crystal	case	functional	remark	C_Q (e²qQ/h) of ¹⁷O [MHz]	asymmetry parameter of the nuclear quadrupole interaction
amorphous InGaZnO4 (cooled at 270 K/ps)	O atom (neighbours Zn at 1.87 Å (which has 4 O), Zn at 1.94 Å (5 O), Zn at 2.01 Å (5 O), Ga at 2.06 Å (4 O); 3.72 Å from the defect) at interstitial H (charge -1; as H on metal; nearest metals Ga at 1.7 Å, In at 2.3 Å, Ga at 2.5 Å, Ga at 2.6 Å and Zn at 3.1 Å)	LAK on r²SCAN geometries	such values missed their lab check; a learned potential made the glass; usually not the lowest form at this charge	-1.86	0.32